GGA-PBEsol gives ordered Ga₁.₅Al₀.₅O₃ (#8) ((001)-plane biaxial strain: +0.8%) a lattice parameter along the a axis of 12.29 Å, a length of lattice vector b of 3.049 Å, a lattice parameter c of 5.743 Å, a volumetric mass density of 5.274 g cm⁻³, an average nearest-neighbour interatomic distance of 1.840 Å and a minimum first-shell coordination distance d_min of Ga of 1.827 Å.
GGA-PBE predicts that WO3 (Cmcm) (-1% uniaxial strain along [100]) has a lattice parameter along the a axis of 5.463 Å, a length of lattice vector b of 5.579 Å, a lattice parameter c of 7.505 Å, a volumetric mass density of 6.731 g cm⁻³, a distance from oxygen to the furthest atom in its first coordination sphere of 1.906 Å and a mean ε_trans of 0.310 %. When unstrained WO3 (P21/c) is measured, the density is 7.16 g/cm³.
GGA-PBE gives CaMg2Sb2 (P-3m1) a lattice parameter along the a axis of 4.689 Å, a lattice parameter c of 7.582 Å, a volumetric mass density of 3.821 g cm⁻³ and an average nearest-neighbour interatomic distance of 2.951 Å. As measured, it has a = 4.66, c = 7.58 Å (Al2CaSi2 type, X-ray diffraction) and a density of 3.95 g/cm³ (Al2CaSi2 type, direct density measurement).
GGA-PBEsol gives Mg1 S2 (#166) a lattice parameter along the a axis of 3.931 Å, a lattice parameter c of 13.61 Å, a volumetric mass density of 2.418 g cm⁻³, an average nearest-neighbour interatomic distance of 2.252 Å, a minimum first-shell coordination distance d_min of Mg of 2.579 Å and a distance from magnesium to the furthest atom in its first coordination sphere of 2.579 Å.
GGA-PBE predicts that ordered Hf₀.₂₅Zr₀.₂₅Ti₀.₅O₂ (#6) has a lattice parameter along the a axis of 5.355 Å, a length of lattice vector b of 3.442 Å, a lattice parameter c of 7.428 Å, a volumetric mass density of 6.149 g cm⁻³, an average nearest-neighbour interatomic distance of 1.981 Å and a cell angle beta (conventional cell) of 103.3 degrees.
GGA-PBEsol predicts that Ba1 Sb2 W1 (#139) has a lattice parameter along the a axis of 4.169 Å, a lattice parameter c of 25.43 Å, a volumetric mass density of 8.489 g cm⁻³ and an average nearest-neighbour interatomic distance of 2.977 Å.
GGA-PBE gives Ge2 Ni1 Pt1 (#26) (uniaxial strain ∥ [001]: +2%) a lattice parameter along the a axis of 3.577 Å, a length of lattice vector b of 6.033 Å, a lattice parameter c of 5.695 Å, a volumetric mass density of 10.78 g cm⁻³, an average nearest-neighbour interatomic distance of 2.430 Å and a minimum first-shell coordination distance d_min of Pt of 2.474 Å.
GGA-PBE gives Cr4 In8 Zr1 (#42) a lattice parameter along the a axis of 5.945 Å, a length of lattice vector b of 13.55 Å and a lattice parameter c of 13.57 Å.
GGA-PBEsol predicts that ordered PtNiSi₀.₅Ge₁.₅ (#6) ((001)-plane biaxial strain: +2%) has a lattice parameter along the a axis of 5.548 Å, a length of lattice vector b of 3.628 Å, a lattice parameter c of 5.802 Å, a volumetric mass density of 10.71 g cm⁻³, an average nearest-neighbour interatomic distance of 2.373 Å and a minimum first-shell coordination distance d_min of Ni of 2.271 Å.
GGA-PBEsol predicts that YScInN3 (Imm2) has a lattice parameter along the a axis of 3.310 Å, a length of lattice vector b of 4.694 Å, a lattice parameter c of 9.823 Å, a volumetric mass density of 6.325 g cm⁻³ and an average nearest-neighbour interatomic distance of 2.286 Å.
r²SCAN gives Al2 N4 Sc1 Y1 (#8) a lattice parameter along the a axis of 10.28 Å, a length of lattice vector b of 3.075 Å, a lattice parameter c of 5.612 Å, a volumetric mass density of 4.605 g cm⁻³, an average nearest-neighbour interatomic distance of 2.058 Å and a cell angle beta (conventional cell) of 97.56 degrees.
GGA-PBEsol gives Al1 Ga2 N3 (#156) (P = 16 GPa) a lattice parameter along the a axis of 3.085 Å, a lattice parameter c of 15.00 Å, a volumetric mass density of 5.600 g cm⁻³, an average nearest-neighbour interatomic distance of 1.876 Å, a minimum first-shell coordination distance d_min of Al of 1.852 Å and a distance from aluminum to the furthest atom in its first coordination sphere of 1.868 Å.
GGA-PBE predicts that AlTaO4 (P-4m2) (at 16 GPa) has a lattice parameter along the a axis of 3.355 Å, a lattice parameter c of 4.999 Å, a volumetric mass density of 8.022 g cm⁻³, an average nearest-neighbour interatomic distance of 1.902 Å, a minimum first-shell coordination distance d_min of O of 1.896 Å and a distance from oxygen to the furthest atom in its first coordination sphere of 1.907 Å. Measurements on AlTaO4 (alumotantite, Pbcn) at ambient pressure find a density of 7.47 g/cm³.
GGA-PBEsol predicts that As2 Ga3 Sb1 (#44) has a lattice parameter along the a axis of 4.113 Å, a length of lattice vector b of 12.33 Å, a lattice parameter c of 5.806 Å, a volumetric mass density of 5.425 g cm⁻³, an average nearest-neighbour interatomic distance of 2.480 Å and a minimum first-shell coordination distance d_min of Ga of 2.455 Å.
GGA-PBE predicts that Ba2TiNbO6 (P4/mmm) (+2% biaxial strain in the (001) plane) has a lattice parameter along the a axis of 4.158 Å, a lattice parameter c of 8.046 Å, a volumetric mass density of 6.106 g cm⁻³, an average nearest-neighbour interatomic distance of 2.203 Å, a minimum first-shell coordination distance d_min of Nb of 2.013 Å and a distance from niobium to the furthest atom in its first coordination sphere of 2.079 Å.
GGA-PBE gives N2 S2 Si1 V2 (#187) ((0001)-plane biaxial strain: -0.8%) a lattice parameter along the a axis of 2.996 Å, a lattice parameter c of 10.39 Å, a volumetric mass density of 4.564 g cm⁻³, an average nearest-neighbour interatomic distance of 2.072 Å, a minimum first-shell coordination distance d_min of N of 1.730 Å and a distance from nitrogen to the furthest atom in its first coordination sphere of 2.158 Å.